We ran r2SCAN on wurtzite-type AlN doped with calcium on 2.08% of the cation sites and oxygen on 2.08% of the anion sites (stress-free, Al47CaN47O SQS supercell, one configuration, monodomain) (remark: not checked against measurements) and found that its elastic constant C11 is 392 GPa, its elastic constant C12 is 138 GPa, its elastic constant C13 is 106 GPa, its elastic constant C33 is 366 GPa and its elastic constant C44 is 118 GPa.

We ran PBE0-D3(BJ)//ωB97X-D3(BJ) on gaseous NiS (name: nickel monosulfide) (remark: the singlet is spin-contaminated, so the true gap is probably about twice this) and found that its E(singlet) − E(triplet) is 0.27 eV.

We ran r2SCAN on Ru_i in Pb2ZrTiO6 [No. 160] (remark: this charge state isn't settled) and found that its Bader charge on Ru for defect charge state q = +6 is 1.56 e, its Bader charge on Ru for defect charge state q = +5 is 1.58 e, its Bader charge on Ru for defect charge state q = +4 is 1.36 e, its Bader charge on Ru for defect charge state q = +2 is 0.74 e, its Bader charge on Ru for defect charge state q = +1 is 0.58 e and its Bader charge on Ru for defect charge state q = 0 is 0.39 e.

When wurtzite AlN with In on 41.7% of the cation sites (stress-free, one quasi-random Al28In20N48 cell) is calculated with LDA, the longitudinal wave velocity along the c axis at constant electric displacement is 7.95 km/s.

When Al on Si's site next to Ge on Si's site in α-quartz SiO2 [P3221] (charge 0, spin 1/2, about C1 symmetry) is calculated with DD-PBE0 on HSE06 geometries (remark: HSE06, which gave the structure, may spread the hole too far), the spin population summed over all Al atoms is -0.01 electrons, the spin population summed over all Ge atoms is -0.01 electrons, the spin population summed over all O atoms is 1.02 electrons and the spin population summed over all Si atoms is 0.00 electrons.

When manganese at the (10-12)[1-210] symmetric tilt grain boundary in hcp ruthenium (solute coverage of one atom per 0.69 nm²) is calculated with RPBE (remark: only its sign in r2SCAN was checked against measurements), the Rice-Wang change in work of separation per solute atom, solute at its most stable site on either fracture surface (negative if embrittling) is -0.16 eV.

When a gain peak (mostly the antisymmetric deformation of CH3 bonded to Si) in the infrared difference spectrum (after less before, reacting groups only, field normal to the surface, 20 cm-1 line width) of the step O-H* + SiMe3(NMe2) → O-SiMe3* + HNMe2 on hydroxylated monoclinic HfO2(001), with 7.6 bridging OH per nm² (1.1 nm² cell) is calculated with r2SCAN+rVV10 (remark: not checked against measurements; the product may have lower forms), the increase in infrared intensity per cell (equivalent single line of the same height) is 6.1 km/mol.

When N_i in bixbyite In2O3 [No. 206] (charge +3, C2 symmetry, atom: the defect's N, with 2 O as neighbours) is calculated with r2SCAN, the largest principal self-force constant with all other atoms frozen is 50.1 eV/Å², the second-largest eigenvalue of the single-atom Hessian (all other atoms frozen) is 48.2 eV/Å² and the on-site force constant along the softest direction (all other atoms fixed) is 8.81 eV/Å².